KTaO3 (Pm-3m) by PBEsol -> mean electronic dielectric constant ε_∞ 5.452, zero-frequency electronic refractive index (directional average) 2.335, optical birefringence (extraordinary minus ordinary) 0.000 [expt.: electronic permittivity = 4.592, refractive index = 2.216 (single crystal)]
MgGa2GeO6 (R3), on the lattice of MgGa2SnO6 by EV93 -> mean electronic dielectric constant ε_∞ 4.002, zero-frequency electronic refractive index (directional average) 2.001, optical birefringence (extraordinary minus ordinary) -0.030
tetragonal AsCl4FFr2O (I4mm) by r2SCAN -> mean electronic dielectric constant ε_∞ 2.679, zero-frequency electronic refractive index (directional average) 1.637, optical birefringence (extraordinary minus ordinary) -0.072
Li2Tl2STe3 (C2) by r2SCAN (remark: doubtful) -> mean electronic dielectric constant ε_∞ 8.501, zero-frequency electronic refractive index (directional average) 2.916